When the reaction Ru(tmm)(CO)3 → C7H5O3Ru* + H* (by C-H scission; Ru(tmm)(CO)3 = tricarbonyl(trimethylenemethane)ruthenium) at a full inhibitor layer of butanal (bound by butanal → C4H7O* + ½ H2; 4.0 per nm²) on clean W(110) (1.48 nm² supercell, gas pressure 10 Pa) is calculated with transition-state theory on r2SCAN+rVV10 (remark: not checked against measurements; an unconfirmed saddle; assumes that the H is carried off; the inhibitors move aside, over an unknown barrier; with estimated vibrations), the log10(r_net / s⁻¹) per site at 150 °C, competing reactions neglected is -20.6, the log10(r_net / s⁻¹) per site at 250 °C, competing reactions neglected is -17.3 and the log10(r_net / s⁻¹) per site at 350 °C, competing reactions neglected is -15.0. We ran transition-state theory on optB88-vdW//r2SCAN+rVV10 on the reaction O-H* + Hf(NMe2)4 → O-Hf(NMe2)3* + HNMe2 (with further changes of bonds; Hf(NMe2)4 = tetrakis(dimethylamido)hafnium) on O-covered TiN(111) (1 ML O in the sites the next N layer would occupy), 1/3 of the O carrying H (0.93 nm² supercell, gas pressure 10 Pa) (remark: r2SCAN+rVV10 missed its lab check on sticking probabilities; a lower, reacted state exists; an upper limit; no saddle was found; other bonds change too) and found that its log10(r_net / s⁻¹) per site at 150 °C, competing reactions neglected is 4.1, its log10(r_net / s⁻¹) per site at 250 °C, competing reactions neglected is 4.1, its log10(r_net / s⁻¹) per site at 350 °C, competing reactions neglected is 4.0 and its log10(r_net / s⁻¹) per site at 450 °C, competing reactions neglected is 4.0. When the reaction MoO2Cl2 → MoOCl2* + O* at a full inhibitor layer of aniline (bound by aniline → C6H6N* + ½ H2; 2.6 per nm²) on clean Mo(110) (1.54 nm² supercell, gas pressure 10 Pa) is calculated with transition-state theory on r2SCAN+rVV10 (remark: not checked against measurements; the adsorbed precursor is ionized, so this holds only at about one per cell; the inhibitors move aside, over an unknown barrier; the product can fall back, so it assumes a further step that takes 1 s; with estimated vibrations), the log10(r_net / s⁻¹) per site at 250 °C, competing reactions neglected is -3.3, the log10(r_net / s⁻¹) per site at 400 °C, competing reactions neglected is -5.8 and the log10(r_net / s⁻¹) per site at 550 °C, competing reactions neglected is -7.3. We ran transition-state theory on HSE06-D3(BJ)//r2SCAN+rVV10 on the reaction O-H* + Ru(cymene)(chd) → O-Ru(cymene)(chd·H)* (Ru(cymene)(chd) = (1,3-cyclohexadiene)(p-cymene)ruthenium) on amorphous SiO2 with 4.1 OH per nm² (1.45 nm² cell, gas at 10 Pa) (remark: r2SCAN+rVV10 missed its lab check on sticking probabilities; a lower path may exist; one patch of a glass that a learned potential made; the product can fall back, so it assumes a further step that takes 1 s; the saddle may be that of another motion; the slab has a lower form) and found that its log10(r_net / s⁻¹) per site at 150 °C, competing reactions neglected is -4.3, its log10(r_net / s⁻¹) per site at 250 °C, competing reactions neglected is -6.4, its log10(r_net / s⁻¹) per site at 350 °C, competing reactions neglected is -8.0 and its log10(r_net / s⁻¹) per site at 450 °C, competing reactions neglected is -9.1. When the reaction Mo(CO)6 → Mo(CO)5* + CO at a full inhibitor layer of hexanethiol (bound by HexSH + OH* → C6H13S* + H2O; 4.5 per nm²) on amorphous Al2O3 surface with an OH density of 7.2 nm⁻² (1.11 nm² supercell, gas pressure 10 Pa) is calculated with transition-state theory on HSE06-D3(BJ)//r2SCAN+rVV10 (remark: not checked against measurements; from a constrained structure, not a true saddle; one patch of a glass that a learned potential made; the final products' energy is unknown; the slab has a lower form; with estimated vibrations), the log10(r_net / s⁻¹) per site at 150 °C, competing reactions neglected is -59.0, the log10(r_net / s⁻¹) per site at 250 °C, competing reactions neglected is -47.8 and the log10(r_net / s⁻¹) per site at 350 °C, competing reactions neglected is -40.1. When the reaction Hf(MeCp)2Me(OMe) → Hf(MeCp)2(OMe)* + Me* (Hf(MeCp)2Me(OMe) = methoxo(methyl)bis(methylcyclopentadienyl)hafnium) at a full inhibitor layer of acetylacetone (enol) (bound by Hacac → C5H7O2* + ½ H2; 2.5 per nm²) on clean Ru(0001) (1.57 nm² supercell, gas pressure 10 Pa) is calculated with transition-state theory on optB88-vdW//r2SCAN+rVV10 (remark: not checked against measurements; from a constrained structure, not a true saddle; the product can fall back, so it assumes a further step that takes 1 s; with estimated vibrations), the log10(r_net / s⁻¹) per site at 150 °C, competing reactions neglected is -7.4, the log10(r_net / s⁻¹) per site at 250 °C, competing reactions neglected is -9.4 and the log10(r_net / s⁻¹) per site at 350 °C, competing reactions neglected is -10.7. We ran transition-state theory on r2SCAN+rVV10 on the reaction O-H* + Ru(EtCp)2 → O-Ru(EtCp)* + EtCpH (Ru(EtCp)2 = bis(ethylcyclopentadienyl)ruthenium) at a full inhibitor layer of butanethiol (bound by BuSH + OH* → C4H9S* + H2O; 2.7 per nm²), less one molecule per cell, on amorphous TiO2 surface with an OH density of 4.1 nm⁻² (1.46 nm² supercell, gas pressure 10 Pa) (remark: not checked against measurements; one patch of a glass that a learned potential made; with estimated vibrations) and found that its log10(r_net / s⁻¹) per site at 150 °C, competing reactions neglected is -18.0, its log10(r_net / s⁻¹) per site at 250 °C, competing reactions neglected is -14.9 and its log10(r_net / s⁻¹) per site at 350 °C, competing reactions neglected is -12.7. When the reaction PhNMe2 → C8H10N* + H* (by C-H scission; PhNMe2 = N,N-dimethylaniline) on clean Cu(111) (0.88 nm² supercell, gas pressure 10 Pa) is calculated with transition-state theory on rev-vdW-DF2//r2SCAN+rVV10 (remark: this method missed its lab check on sticking probabilities; assumes that the H is carried off), the log10(r_net / s⁻¹) per site at 150 °C, competing reactions neglected is -1.6, the log10(r_net / s⁻¹) per site at 250 °C, competing reactions neglected is -1.4, the log10(r_net / s⁻¹) per site at 350 °C, competing reactions neglected is -1.3 and the log10(r_net / s⁻¹) per site at 450 °C, competing reactions neglected is -1.2. When the reaction BuCCH → C6H9* + H* (by C-H scission; BuCCH = 1-hexyne) on amorphous HfO2 surface with an OH density of 6.7 nm⁻² (1.19 nm² supercell, gas pressure 10 Pa) is calculated with transition-state theory on ωB97M-V//r2SCAN+rVV10 (remark: r2SCAN+rVV10 missed its lab check on sticking probabilities; one patch of a glass that a learned potential made; the product can fall back, so it assumes a further step that takes 1 s; with estimated vibrations), the log10(r_net / s⁻¹) per site at 150 °C, competing reactions neglected is -11.0, the log10(r_net / s⁻¹) per site at 250 °C, competing reactions neglected is -11.7, the log10(r_net / s⁻¹) per site at 350 °C, competing reactions neglected is -12.3 and the log10(r_net / s⁻¹) per site at 450 °C, competing reactions neglected is -12.6. When the reaction RuCpEt(CO)2 → RuC9H10O2* (in which the surface's Si-N bond parts; RuCpEt(CO)2 = dicarbonyl(cyclopentadienyl)(ethyl)ruthenium) at a full inhibitor layer of acetic acid (bound by AcOH + NH2* → C2H3O2* + NH3; 4.3 per nm²) on amorphous Si3N4 with 4.3×10¹⁴ cm⁻² NH2 and 4.3×10¹⁴ cm⁻² NH (1.16 nm² supercell, gas pressure 10 Pa) is calculated with transition-state theory on ωB97M-V//r2SCAN+rVV10 (remark: not checked against measurements; its edge-sharing tetrahedra may be unusually reactive; one patch of a glass that a learned potential made; the product can fall back, so it assumes a further step that takes 1 s; the slab has a lower form; with estimated vibrations), the log10(r_net / s⁻¹) per site at 150 °C, competing reactions neglected is -15.2, the log10(r_net / s⁻¹) per site at 250 °C, competing reactions neglected is -13.1 and the log10(r_net / s⁻¹) per site at 350 °C, competing reactions neglected is -12.8. When the reaction Ru(EtCp)2 → C14H17Ru* + H* (by C-H scission; Ru(EtCp)2 = bis(ethylcyclopentadienyl)ruthenium) on W native oxide, modeled as a-WO3 with 4.1 OH/nm² (1.46 nm² supercell, gas pressure 10 Pa) is calculated with transition-state theory on rev-vdW-DF2//r2SCAN+rVV10 (remark: this method missed its lab check on sticking probabilities; a by-product's leaving isn't counted; a higher saddle may lie on the way; an unconfirmed saddle; an upper limit; one patch of a glass that a learned potential made; the product can fall back, so it assumes a further step that takes 1 s; with estimated vibrations), the log10(r_net / s⁻¹) per site at 150 °C, competing reactions neglected is -18.8, the log10(r_net / s⁻¹) per site at 250 °C, competing reactions neglected is -17.9, the log10(r_net / s⁻¹) per site at 350 °C, competing reactions neglected is -17.3 and the log10(r_net / s⁻¹) per site at 450 °C, competing reactions neglected is -16.9. When the reaction Si-H* + butanal → Si-(butanal·H)* on Si(100)-(2×1), with one H on each dimer atom (1.18 nm² cell, gas at 10 Pa) is calculated with transition-state theory on ωB97M-V//r2SCAN+rVV10 (remark: r2SCAN+rVV10 missed its lab check on sticking probabilities), the log10(r_net / s⁻¹) per site at 150 °C, competing reactions neglected is -11.7, the log10(r_net / s⁻¹) per site at 250 °C, competing reactions neglected is -9.6, the log10(r_net / s⁻¹) per site at 350 °C, competing reactions neglected is -8.1 and the log10(r_net / s⁻¹) per site at 450 °C, competing reactions neglected is -7.0. We ran transition-state theory on HSE06-D3(BJ)//r2SCAN+rVV10 on the reaction [C4H8O]H* + MoO2Cl2 → [C4H8O]MoOCl2(OH)* at a full inhibitor layer of butanal (bound by butanal + H* → C4H9O*; 3.0 per nm²), less one molecule per cell, on hydroxylated monoclinic ZrO2(-111) with 4.5 bridging OH nm⁻² (1.33 nm² supercell, gas pressure 10 Pa) (remark: not checked against measurements; the product can fall back, so it assumes a further step that takes 1 s; with estimated vibrations) and found that its log10(r_net / s⁻¹) per site at 250 °C, competing reactions neglected is -23.1, its log10(r_net / s⁻¹) per site at 400 °C, competing reactions neglected is -17.9 and its log10(r_net / s⁻¹) per site at 550 °C, competing reactions neglected is -14.8. When the reaction Cl* + Ge2H6 → H* + GeH2(GeH3)Cl on (2×1)-reconstructed Si0.5Ge0.5(100) with each dimer atom capped by one Cl (1.22 nm² supercell, gas pressure 10 Pa) is calculated with transition-state theory on r2SCAN+rVV10 (remark: this method missed its lab check on sticking probabilities; a lower path may exist; a lower, reacted state exists; one random arrangement of the alloy), the log10(r_net / s⁻¹) per site at 150 °C, competing reactions neglected is -14.3, the log10(r_net / s⁻¹) per site at 250 °C, competing reactions neglected is -11.5, the log10(r_net / s⁻¹) per site at 350 °C, competing reactions neglected is -9.6 and the log10(r_net / s⁻¹) per site at 450 °C, competing reactions neglected is -8.2.